Simulation summary

| compound | symmetry | system | functional | remark | principal ⁴³Ca hyperfine coupling smallest in magnitude [MHz] | principal ⁴³Ca hyperfine coupling of middle magnitude [MHz] | largest principal ⁴³Ca hyperfine interaction constant by absolute value [MHz] |
|---|---|---|---|---|---|---|---|
| beta-Ga2O3 | No. 12 | Zn_Ga–Ca_Ga complex, charge -1, spin 1/2, on the Ga site with 4 O at a mean 1.84 Å and the Ga site with 6 O at a mean 2.00 Å, about C1 symmetry, nucleus: Ca with 6 O at 2.18 to 2.32 Å, part of the defect, 2.24 Å from the atom with the most spin | HSE06 | the isotropic part lacks core polarization | 2.62 | 3.12 | 3.21 |